DFT results

DFT-PBEsol gives V2Pt3Pd (Cmmm) a formation energy of -0.45 eV atom⁻¹.
optB88-vdW predicts that the point defect Pb_Bi in BiIn3Se6 (P2_1/m, monoclinic) (sublattice concentration 1/4) (remark: doubtful: it includes the strain energy of another functional's geometry) has a substitution energy E_sub of 0.41 eV.
DFT (LDA) gives the (0001) surface of Co3Ga2Al2 (R-3m) (12.8 Å film) a work function φ of 5.01 eV.
MS0 predicts that NbNi4Al5 (P4/mmm) has a D(E) averaged from about 0.2 eV below to about 0.2 eV above EF of 0.380 states/eV per atom.
DFT (LDA) predicts that a sheet of RuSe2 (C2/m) (1 layer) has an E_vac − E_VBM of 5.03 eV.
r2SCAN+SOC gives the (11-20) surface of TaW2MoN4 (P-6m2) (5.7 Å film) a D(E) averaged from about 0.2 eV below to about 0.2 eV above EF of 0.451 states/eV per atom.
HSEsol+SOC gives RbMgSb(100) surface (P4/nmm, tetragonal) (d_slab = 17.0 Å) an E_vac − E_VBM of 3.66 eV.
mBEEF predicts that Sn2CdPb2SeTe4 (Amm2, orthorhombic) (remark: doubtful: it includes the strain energy of another functional's geometry) has a formation energy of -0.33 eV atom⁻¹.
hybrid DFT (HSE06) predicts that Hf2GeSb (P6_3/mmc, hexagonal) has a D(E) averaged from about 0.4 eV below to about 0.4 eV above EF of 0.384 states/eV per atom.
DFT (r2SCAN) predicts that the neutral point defect V_Pt (site 1 of 2) in Pt4Pd5In4 (P-1, triclinic) (26-atom supercell, referenced to the pure elements) has a formation energy E_f of 0.95 eV.
hybrid DFT (HSE06) gives Ca substituting for Ti in TiO2-II (Pbcn) (1 in 8) (remark: doubtful: it includes the strain energy of another functional's geometry) a substitution energy E_sub of 6.66 eV.
DFT-PBEsol gives IrPdNi2Si2 (P4mm, tetragonal) a D(E) averaged from about 0.4 eV below to about 0.4 eV above EF of 0.381 states/eV per atom, a shear modulus (VRH average) of 76.60 GPa, an E_VRH of 207.6 GPa, an elastic stiffness coefficient c11 of 286.0 GPa, an elastic stiffness coefficient c12 of 225.6 GPa and an elastic stiffness coefficient c13 of 184.6 GPa.